## InPu2Cl6 (space group P-31m)
r2SCAN+rVV10 results
magnetic polarization J: 0.44 T

## CoNi2Rh (space group I-4m2)
DFT-r2SCAN results
magnetic polarization J: 1.13 T
spin polarization ratio at the Fermi level: -62 %

## Na6AgCl8 (space group Fm-3m)
DFT-r2SCAN results
magnetic polarization J: 0.033 T
spin polarization ratio at the Fermi level: -100 %

## Mn2NiPd8 (space group C2/m)
DFT-r2SCAN results
magnetic polarization J: 0.13 T
spin polarization ratio at the Fermi level: -32 %